We ran r2SCAN meta-GGA on an O atom (bonded to 3 In and 1 Ga; 2.56 Å from the defect) at interstitial H (charge -1; as H on metal; nearest metals In at 1.8 Å, In at 1.9 Å, In at 2.9 Å, In at 3.2 Å and In at 3.3 Å) in a-InGaO (In:Ga = 3:1) (remark: not checked against measurements; a learned potential made the glass; usually not the lowest form at this charge; without the cell's charged background, about 0.2 eV higher per unit of positive charge; with the core hole its sign may differ) and found that its O 1s BE shift (initial state only) vs. mean O BE of the defect-free film is -0.60 eV and its initial-state O 1s core-level shift (CLS) from the same atom's binding energy in the pristine structure is -0.15 eV.

When an O atom (bonded to 2 In, 1 Ga and 1 Zn; 3.38 Å from the defect) at an O vacancy with one H 2.1 Å away (charge -1; as H on metal; the missing O was bonded to 1 In and 3 Zn; the metals nearest to the vacant site are Zn at 1.6 Å, Zn at 1.9 Å, In at 2.0 Å, Zn at 2.7 Å and Zn at 3.3 Å) in amorphous In-Ga-Zn oxide (In:Ga:Zn = 3:1:1) is calculated with r2SCAN meta-GGA (remark: not checked against measurements; a learned potential made the glass; it may ionize in a larger cell; metals trap two of the electrons, and in HSE06 such forms are almost never as stable as charge +1; without the cell's charged background, about 0.2 eV higher per unit of positive charge; with the core hole its sign may differ), the O 1s BE shift (initial state only) vs. mean O BE of the defect-free film is 0.38 eV and the initial-state O 1s core-level shift (CLS) from the same atom's binding energy in the pristine structure is -0.01 eV.

We ran r2SCAN meta-GGA on an O atom (bonded to 1 In, 1 Ga and 2 Zn; 3.47 Å from the defect) at an O vacancy (charge +2; the missing O was bonded to 1 Ga and 2 Zn; nearest metals Zn at 2.1 Å, Zn at 2.3 Å, Ga at 2.9 Å, Zn at 3.1 Å and Zn at 3.2 Å) in amorphous In-Ga-Zn-O (In:Ga:Zn = 1:1:4) (remark: not checked against measurements; a learned potential made the glass; without the cell's charged background, about 0.2 eV higher per unit of positive charge; with the core hole its sign may differ) and found that its O 1s BE shift (initial state only) vs. mean O BE of the defect-free film is 0.01 eV and its initial-state O 1s core-level shift (CLS) from the same atom's binding energy in the pristine structure is -0.28 eV.

We ran r2SCAN meta-GGA on an O atom (bonded to 2 Ga and 1 Zn; 2.02 Å from the defect) at interstitial H (charge +1; as a hydroxyl; nearest metals In at 2.6 Å, Zn at 2.7 Å, In at 2.8 Å, In at 2.8 Å and Ga at 2.9 Å) in amorphous In-Ga-Zn-O (In:Ga:Zn = 5:1:6) (remark: not checked against measurements; a learned potential made the glass; without the cell's charged background, about 0.2 eV higher per unit of positive charge; with the core hole its sign may differ) and found that its O 1s BE shift (initial state only) vs. mean O BE of the defect-free film is 0.68 eV and its initial-state O 1s core-level shift (CLS) from the same atom's binding energy in the pristine structure is 0.28 eV.

When an O atom (bonded to 2 Ga and 2 Zn; 3.14 Å from the defect) at interstitial H (charge -1; as H on metal; nearest metals Zn at 1.6 Å, Zn at 1.7 Å, Zn at 2.8 Å, Ga at 3.0 Å and Zn at 3.1 Å) in amorphous Ga-Zn oxide (Ga:Zn = 2:1) is calculated with r2SCAN meta-GGA (remark: not checked against measurements; a learned potential made the glass; usually not the lowest form at this charge; without the cell's charged background, about 0.2 eV higher per unit of positive charge; with the core hole its sign may differ), the O 1s BE shift (initial state only) vs. mean O BE of the defect-free film is -0.03 eV and the initial-state O 1s core-level shift (CLS) from the same atom's binding energy in the pristine structure is -0.08 eV.

We ran r2SCAN meta-GGA on an O atom (bonded to 3 In; 2.80 Å from the defect) at interstitial H (charge -1; as H on metal; nearest metals Zn at 1.8 Å, In at 2.0 Å, In at 3.3 Å, In at 3.3 Å and In at 3.4 Å) in amorphous In-Zn oxide (In:Zn = 5:1) (remark: not checked against measurements; a learned potential made the glass; usually not the lowest form at this charge; without the cell's charged background, about 0.2 eV higher per unit of positive charge; with the core hole its sign may differ) and found that its O 1s BE shift (initial state only) vs. mean O BE of the defect-free film is -0.57 eV and its initial-state O 1s core-level shift (CLS) from the same atom's binding energy in the pristine structure is -0.16 eV.

We ran r2SCAN meta-GGA on an O atom (bonded to 3 Ga; 3.17 Å from the defect) at interstitial H (charge +1; as a hydroxyl; nearest metals Ga at 2.6 Å, Ga at 2.6 Å, In at 2.7 Å, Zn at 2.8 Å and Ga at 2.8 Å) in amorphous In-Ga-Zn oxide (In:Ga:Zn = 2:3:1) (remark: not checked against measurements; a learned potential made the glass; includes a lasting rearrangement of the glass; without the cell's charged background, about 0.2 eV higher per unit of positive charge; with the core hole its sign may differ) and found that its O 1s BE shift (initial state only) vs. mean O BE of the defect-free film is 0.38 eV and its initial-state O 1s core-level shift (CLS) from the same atom's binding energy in the pristine structure is -0.17 eV.

We ran r2SCAN meta-GGA on an O atom (neighbours Ga at 1.81 Å (which has 4 O), Ga at 1.90 Å (4 O), Zn at 1.93 Å (3 O); 2.77 Å from the defect) at an O vacancy holding one H (charge +1; as H on metal; the missing O was bonded to 2 Ga and 1 Zn; nearest metals Ga at 1.6 Å, Zn at 2.3 Å, Ga at 2.8 Å, Ga at 2.8 Å and Ga at 3.2 Å) in a-GaZnO (Ga:Zn = 5:1) (remark: not checked against measurements; a learned potential made the glass; without the cell's charged background, about 0.2 eV higher per unit of positive charge; with the core hole its sign may differ) and found that its O 1s BE shift (initial state only) vs. mean O BE of the defect-free film is 0.61 eV and its initial-state O 1s core-level shift (CLS) from the same atom's binding energy in the pristine structure is 0.51 eV.

When an O atom (bonded to 2 Ga and 1 Zn; 2.76 Å from the defect) (the lower in shift of 2 such) at an O vacancy (charge 0; the missing O was bonded to 1 In and 2 Ga; nearest metals Ga at 1.6 Å, Ga at 1.8 Å, In at 2.5 Å, Ga at 3.0 Å and Zn at 3.2 Å) in amorphous In-Ga-Zn-O (In:Ga:Zn = 1:3:2) is calculated with r2SCAN meta-GGA (remark: not checked against measurements; a learned potential made the glass; with the core hole its sign may differ), the O 1s BE shift (initial state only) vs. mean O BE of the defect-free film is 0.03 eV and the initial-state O 1s core-level shift (CLS) from the same atom's binding energy in the pristine structure is 0.05 eV.

We ran r2SCAN meta-GGA on an O atom (bonded to 3 In and 1 Ga; 2.35 Å from the defect) at an O vacancy (charge +2; the missing O was bonded to 2 In and 2 Ga; nearest metals In at 2.1 Å, Ga at 2.2 Å, In at 2.2 Å, Ga at 2.5 Å and Ga at 3.7 Å) in a-InGaO (In:Ga = 2:1) (remark: not checked against measurements; a learned potential made the glass; without the cell's charged background, about 0.2 eV higher per unit of positive charge; with the core hole its sign may differ) and found that its O 1s BE shift (initial state only) vs. mean O BE of the defect-free film is 0.66 eV and its initial-state O 1s core-level shift (CLS) from the same atom's binding energy in the pristine structure is 0.49 eV.

When an O atom (bonded to 1 In and 2 Ga; 3.84 Å from the defect) at interstitial H (charge -1; as a hydroxyl; nearest metals Zn at 2.5 Å, Zn at 2.6 Å, In at 2.8 Å, Ga at 2.9 Å and Zn at 3.1 Å) in amorphous InGaZnO4 of low density (5.24 g/cm³) is calculated with r2SCAN meta-GGA (remark: not checked against measurements; a learned potential made the glass; the structure isn't a minimum in HSE06; metals trap two of the electrons, and in HSE06 such forms are almost never as stable as charge +1; without the cell's charged background, about 0.2 eV higher per unit of positive charge; with the core hole its sign may differ), the O 1s BE shift (initial state only) vs. mean O BE of the defect-free film is 0.30 eV and the initial-state O 1s core-level shift (CLS) from the same atom's binding energy in the pristine structure is 0.13 eV.

We ran r2SCAN meta-GGA on an O atom (bonded to 3 Ga; 3.33 Å from the defect) at an O vacancy (charge +2; the missing O was bonded to 2 In, 1 Ga and 1 Zn; nearest metals In at 2.3 Å, In at 2.3 Å, Ga at 2.3 Å, Zn at 2.4 Å and Ga at 3.6 Å) in amorphous In-Ga-Zn-O (In:Ga:Zn = 3:2:1) (remark: not checked against measurements; a learned potential made the glass; includes a lasting rearrangement of the glass; without the cell's charged background, about 0.2 eV higher per unit of positive charge; with the core hole its sign may differ) and found that its O 1s BE shift (initial state only) vs. mean O BE of the defect-free film is 0.68 eV and its initial-state O 1s core-level shift (CLS) from the same atom's binding energy in the pristine structure is 0.46 eV.

We ran r2SCAN meta-GGA on an O atom (bonded to 2 Ga and 2 Zn; 3.73 Å from the defect) at an O vacancy (charge +2; the missing O was bonded to 4 Zn; nearest metals Zn at 2.2 Å, Zn at 2.6 Å, Zn at 2.8 Å, Ga at 3.1 Å and Zn at 3.3 Å) in a-GaZnO (Ga:Zn = 1:2) (remark: not checked against measurements; a learned potential made the glass; includes a lasting rearrangement of the glass; without the cell's charged background, about 0.2 eV higher per unit of positive charge; with the core hole its sign may differ) and found that its O 1s BE shift (initial state only) vs. mean O BE of the defect-free film is 0.52 eV and its initial-state O 1s core-level shift (CLS) from the same atom's binding energy in the pristine structure is 0.02 eV.

We ran r2SCAN meta-GGA on an O atom (bonded to 1 In and 2 Ga; 2.91 Å from the defect) at an O vacancy (charge +2; the missing O was bonded to 3 In and 1 Ga; nearest metals In at 2.4 Å, In at 2.5 Å, Ga at 2.7 Å, In at 2.7 Å and Ga at 3.2 Å) in a-InGaO (In:Ga = 1:1) (remark: not checked against measurements; a learned potential made the glass; the structure isn't a minimum in HSE06; without the cell's charged background, about 0.2 eV higher per unit of positive charge; with the core hole its sign may differ) and found that its O 1s BE shift (initial state only) vs. mean O BE of the defect-free film is 0.93 eV and its initial-state O 1s core-level shift (CLS) from the same atom's binding energy in the pristine structure is 0.28 eV.

We ran r2SCAN meta-GGA on an O atom (bonded to 4 In; 3.93 Å from the defect) at an O vacancy with one H 2.6 Å away (charge -1; as H on metal; the missing O was bonded to 3 In and 1 Zn; the metals nearest to the vacant site are In at 1.8 Å, Zn at 2.3 Å, In at 2.3 Å, In at 2.6 Å and Zn at 2.8 Å) in amorphous In-Ga-Zn-O (In:Ga:Zn = 2:1:3) (remark: not checked against measurements; a learned potential made the glass; it may ionize in a larger cell; metals trap two of the electrons, and in HSE06 such forms are almost never as stable as charge +1; without the cell's charged background, about 0.2 eV higher per unit of positive charge; with the core hole its sign may differ) and found that its O 1s BE shift (initial state only) vs. mean O BE of the defect-free film is -0.19 eV and its initial-state O 1s core-level shift (CLS) from the same atom's binding energy in the pristine structure is -0.24 eV.

We ran r2SCAN meta-GGA on an O atom (bonded to 2 In and 1 Ga; 3.77 Å from the defect) at interstitial H (charge -1; as a hydroxyl; nearest metals In at 2.6 Å, In at 2.7 Å, In at 2.7 Å, In at 3.0 Å and In at 3.1 Å) in amorphous In-Ga-Zn-O (In:Ga:Zn = 4:1:1) (remark: not checked against measurements; a learned potential made the glass; it may ionize in a larger cell; metals trap two of the electrons, and in HSE06 such forms are almost never as stable as charge +1; without the cell's charged background, about 0.2 eV higher per unit of positive charge; with the core hole its sign may differ) and found that its O 1s BE shift (initial state only) vs. mean O BE of the defect-free film is 0.20 eV and its initial-state O 1s core-level shift (CLS) from the same atom's binding energy in the pristine structure is -0.12 eV.

We ran r2SCAN meta-GGA on an O atom (bonded to 4 In; 2.78 Å from the defect) at interstitial H (charge -1; as H on metal; nearest metals In at 1.8 Å, In at 1.8 Å, In at 3.2 Å, In at 3.5 Å and In at 3.6 Å) in amorphous In-Zn oxide (In:Zn = 2:1) (remark: not checked against measurements; a learned potential made the glass; usually not the lowest form at this charge; includes a lasting rearrangement of the glass; without the cell's charged background, about 0.2 eV higher per unit of positive charge; with the core hole its sign may differ) and found that its O 1s BE shift (initial state only) vs. mean O BE of the defect-free film is 0.12 eV and its initial-state O 1s core-level shift (CLS) from the same atom's binding energy in the pristine structure is -0.19 eV.

We ran r2SCAN meta-GGA on an O atom (bonded to 1 In and 4 Zn; 3.97 Å from the defect) at interstitial H (charge +1; as a hydroxyl; nearest metals Zn at 2.2 Å, Zn at 2.4 Å, Zn at 2.5 Å, Zn at 2.6 Å and Zn at 3.0 Å) in a-InZnO (In:Zn = 1:5) (remark: not checked against measurements; a learned potential made the glass; includes a lasting rearrangement of the glass; without the cell's charged background, about 0.2 eV higher per unit of positive charge; with the core hole its sign may differ) and found that its O 1s BE shift (initial state only) vs. mean O BE of the defect-free film is -0.64 eV and its initial-state O 1s core-level shift (CLS) from the same atom's binding energy in the pristine structure is 0.04 eV.

When an O atom (bonded to 3 In; 3.74 Å from the defect) at interstitial H (charge +1; as a hydroxyl; nearest metals Zn at 2.5 Å, In at 2.8 Å, In at 2.9 Å, In at 3.0 Å and In at 3.0 Å) in amorphous In-Ga-Zn-O (In:Ga:Zn = 10:1:1) is calculated with r2SCAN meta-GGA (remark: not checked against measurements; a learned potential made the glass; the structure isn't a minimum in HSE06; includes a lasting rearrangement of the glass; without the cell's charged background, about 0.2 eV higher per unit of positive charge; with the core hole its sign may differ), the O 1s BE shift (initial state only) vs. mean O BE of the defect-free film is -0.47 eV and the initial-state O 1s core-level shift (CLS) from the same atom's binding energy in the pristine structure is 0.20 eV.

We ran r2SCAN meta-GGA on an O atom (bonded to 3 Ga; 2.98 Å from the defect) at an O vacancy holding one H (charge +1; as H on metal; the missing O was bonded to 3 Ga; nearest metals Ga at 2.0 Å, Ga at 2.1 Å, Ga at 2.2 Å, In at 3.5 Å and In at 3.7 Å) in a-InGaO (In:Ga = 1:5) (remark: not checked against measurements; a learned potential made the glass; without the cell's charged background, about 0.2 eV higher per unit of positive charge; with the core hole its sign may differ) and found that its O 1s BE shift (initial state only) vs. mean O BE of the defect-free film is 0.12 eV and its initial-state O 1s core-level shift (CLS) from the same atom's binding energy in the pristine structure is -0.03 eV.

We ran r2SCAN meta-GGA on an O atom (bonded to 2 In and 2 Zn; 3.03 Å from the defect) at an O vacancy with one H 3.6 Å away (charge -1; as H on metal; the missing O was bonded to 1 In and 3 Zn; the metals nearest to the vacant site are In at 2.0 Å, Zn at 2.1 Å, In at 2.4 Å, In at 2.6 Å and Zn at 3.1 Å) in a-InZnO (In:Zn = 1:1) (remark: not checked against measurements; a learned potential made the glass; it may ionize in a larger cell; metals trap two of the electrons, and in HSE06 such forms are almost never as stable as charge +1; without the cell's charged background, about 0.2 eV higher per unit of positive charge; with the core hole its sign may differ) and found that its O 1s BE shift (initial state only) vs. mean O BE of the defect-free film is 0.24 eV and its initial-state O 1s core-level shift (CLS) from the same atom's binding energy in the pristine structure is 0.11 eV.

When an O atom (bonded to 1 Ga and 3 Zn; 3.57 Å from the defect) at an O vacancy holding one H (charge -1; as H on metal; the missing O was bonded to 2 Ga and 1 Zn; nearest metals Ga at 1.6 Å, Zn at 2.0 Å, Ga at 2.9 Å, Zn at 3.0 Å and Zn at 3.3 Å) in a-GaZnO (Ga:Zn = 1:5) is calculated with r2SCAN meta-GGA (remark: not checked against measurements; a learned potential made the glass; metals trap two of the electrons, and in HSE06 such forms are almost never as stable as charge +1; without the cell's charged background, about 0.2 eV higher per unit of positive charge; with the core hole its sign may differ), the O 1s BE shift (initial state only) vs. mean O BE of the defect-free film is 0.20 eV and the initial-state O 1s core-level shift (CLS) from the same atom's binding energy in the pristine structure is 0.11 eV.

When an O atom (bonded to 2 In and 1 Ga; 3.09 Å from the defect) at an O vacancy (charge 0; the missing O was bonded to 2 In and 2 Zn; nearest metals Zn at 1.6 Å, Zn at 1.7 Å, In at 2.0 Å, In at 2.3 Å and Ga at 3.3 Å) in amorphous In-Ga-Zn-O (In:Ga:Zn = 5:1:3) is calculated with r2SCAN meta-GGA (remark: not checked against measurements; a learned potential made the glass; the structure isn't a minimum in HSE06; with the core hole its sign may differ), the O 1s BE shift (initial state only) vs. mean O BE of the defect-free film is 0.17 eV and the initial-state O 1s core-level shift (CLS) from the same atom's binding energy in the pristine structure is 0.02 eV.

When an O atom (neighbours Ga at 1.85 Å (which has 4 O), Ga at 1.89 Å (5 O), Ga at 1.94 Å (5 O); 2.37 Å from the defect) at an O vacancy with one H 4.3 Å away (charge +1; as H on metal; the missing O was bonded to 1 In and 2 Ga; the metals nearest to the vacant site are Ga at 1.9 Å, In at 2.0 Å, Ga at 2.3 Å, In at 2.9 Å and Ga at 3.5 Å) in a-InGaO (In:Ga = 1:2) is calculated with r2SCAN meta-GGA (remark: not checked against measurements; a learned potential made the glass; without the cell's charged background, about 0.2 eV higher per unit of positive charge; with the core hole its sign may differ), the O 1s BE shift (initial state only) vs. mean O BE of the defect-free film is -0.39 eV and the initial-state O 1s core-level shift (CLS) from the same atom's binding energy in the pristine structure is -1.14 eV.

We ran r2SCAN meta-GGA on an O atom (bonded to 2 Ga and 1 Zn; to 3 Ga and 1 Zn without the defect; 2.26 Å from the defect) at an O vacancy (charge +2; the missing O was bonded to 1 In, 2 Ga and 1 Zn; nearest metals In at 2.2 Å, Ga at 2.3 Å, Ga at 2.3 Å, Zn at 2.4 Å and Ga at 3.2 Å) in amorphous In-Ga-Zn-O (In:Ga:Zn = 1:2:1) (remark: not checked against measurements; a learned potential made the glass; includes a lasting rearrangement of the glass; without the cell's charged background, about 0.2 eV higher per unit of positive charge; with the core hole its sign may differ) and found that its O 1s BE shift (initial state only) vs. mean O BE of the defect-free film is 0.55 eV and its initial-state O 1s core-level shift (CLS) from the same atom's binding energy in the pristine structure is -0.38 eV.

We ran r2SCAN meta-GGA on an O atom (bonded to 2 In and 1 Ga; to 1 In and 1 Ga without the defect; 3.42 Å from the defect) at an O vacancy (charge 0; the missing O was bonded to 1 In and 2 Ga; nearest metals In at 1.6 Å, Ga at 1.7 Å, Ga at 2.2 Å, Zn at 3.4 Å and Zn at 3.5 Å) in amorphous In-Ga-Zn-O (In:Ga:Zn = 2:1:1) (remark: not checked against measurements; a learned potential made the glass; with the core hole its sign may differ) and found that its O 1s BE shift (initial state only) vs. mean O BE of the defect-free film is -0.53 eV and its initial-state O 1s core-level shift (CLS) from the same atom's binding energy in the pristine structure is 0.27 eV.

When an O atom (bonded to 2 In and 2 Zn; 2.97 Å from the defect) at an O vacancy (charge 0; the missing O was bonded to 2 In and 2 Zn; nearest metals Zn at 1.7 Å, In at 2.1 Å, In at 2.1 Å, Zn at 2.7 Å and Zn at 3.3 Å) in a-InZnO (In:Zn = 1:2) is calculated with r2SCAN meta-GGA (remark: not checked against measurements; a learned potential made the glass; it may ionize in a larger cell; with the core hole its sign may differ), the O 1s BE shift (initial state only) vs. mean O BE of the defect-free film is 0.26 eV and the initial-state O 1s core-level shift (CLS) from the same atom's binding energy in the pristine structure is 0.04 eV.

We ran r2SCAN meta-GGA on an O atom (bonded to 1 Ga and 2 Zn; 2.83 Å from the defect) at interstitial H (charge -1; as a hydroxyl; nearest metals Zn at 2.4 Å, Ga at 2.5 Å, Zn at 2.6 Å, Ga at 2.6 Å and In at 3.1 Å) in amorphous In-Ga-Zn-O (In:Ga:Zn = 1:4:1) (remark: not checked against measurements; a learned potential made the glass; metals trap two of the electrons, and in HSE06 such forms are almost never as stable as charge +1; includes a lasting rearrangement of the glass; without the cell's charged background, about 0.2 eV higher per unit of positive charge; with the core hole its sign may differ) and found that its O 1s BE shift (initial state only) vs. mean O BE of the defect-free film is -0.50 eV and its initial-state O 1s core-level shift (CLS) from the same atom's binding energy in the pristine structure is -0.06 eV.

When an O atom (bonded to 3 Ga; 2.44 Å from the defect) at interstitial H (charge -1; as H on metal; nearest metals Ga at 1.6 Å, Ga at 1.9 Å, Ga at 2.9 Å, Ga at 3.0 Å and Ga at 3.4 Å) in am-Ga2O3 is calculated with r2SCAN meta-GGA (remark: not checked against measurements; a learned potential made the glass; usually not the lowest form at this charge; includes a lasting rearrangement of the glass; without the cell's charged background, about 0.2 eV higher per unit of positive charge; with the core hole its sign may differ), the O 1s BE shift (initial state only) vs. mean O BE of the defect-free film is -0.49 eV and the initial-state O 1s core-level shift (CLS) from the same atom's binding energy in the pristine structure is -0.43 eV.

When an O atom (bonded to 2 Ga and 1 Zn; 2.60 Å from the defect) at an O vacancy holding one H (charge +1; as H on metal; the missing O was bonded to 2 Ga and 1 Zn; nearest metals Ga at 1.8 Å, Ga at 1.9 Å, Zn at 2.6 Å, Zn at 2.9 Å and Ga at 3.3 Å) in amorphous Ga-Zn oxide (Ga:Zn = 1:1) is calculated with r2SCAN meta-GGA (remark: not checked against measurements; a learned potential made the glass; without the cell's charged background, about 0.2 eV higher per unit of positive charge; with the core hole its sign may differ), the O 1s BE shift (initial state only) vs. mean O BE of the defect-free film is -0.01 eV and the initial-state O 1s core-level shift (CLS) from the same atom's binding energy in the pristine structure is -0.08 eV.

We ran r2SCAN meta-GGA on an O atom (bonded to 1 In, 1 Ga and 2 Zn; 3.61 Å from the defect) at an O vacancy (charge 0; the missing O was bonded to 2 In and 1 Ga; nearest metals In at 1.5 Å, In at 2.0 Å, Ga at 2.1 Å, Ga at 3.2 Å and Zn at 3.4 Å) in amorphous In-Ga-Zn-O (In:Ga:Zn = 2:1:2) (remark: not checked against measurements; a learned potential made the glass; with the core hole its sign may differ) and found that its O 1s BE shift (initial state only) vs. mean O BE of the defect-free film is 0.01 eV and its initial-state O 1s core-level shift (CLS) from the same atom's binding energy in the pristine structure is -0.48 eV.

When an O atom (bonded to 1 In and 3 Zn; 3.61 Å from the defect) at an O vacancy with one H 2.5 Å away (charge -1; as H on metal; the missing O was bonded to 1 In and 3 Zn; the metals nearest to the vacant site are Zn at 1.5 Å, Zn at 1.7 Å, In at 2.1 Å, Zn at 2.1 Å and Zn at 3.1 Å) in a-InZnO (In:Zn = 1:3) is calculated with r2SCAN meta-GGA (remark: not checked against measurements; a learned potential made the glass; it may ionize in a larger cell; metals trap two of the electrons, and in HSE06 such forms are almost never as stable as charge +1; without the cell's charged background, about 0.2 eV higher per unit of positive charge; with the core hole its sign may differ), the O 1s BE shift (initial state only) vs. mean O BE of the defect-free film is 0.27 eV and the initial-state O 1s core-level shift (CLS) from the same atom's binding energy in the pristine structure is 0.07 eV.